Simulation summary

Sc$_{2}$MnFeGe$_{2}$ in Ibam
functional: DFT (r2SCAN)
elastic constant (C11): 224 GPa
elastic constant (C12): 50.6 GPa
elastic constant (C13): 12.9 GPa
elastic constant (C22): 201 GPa
elastic constant (C23): 43.3 GPa
elastic constant (C33): 224 GPa

MgRh2Ga5 in Immm
functional: DFT (r2SCAN)
resistivity times mean free path along worst axis: 19.5 ×10⁻¹⁶ Ω m²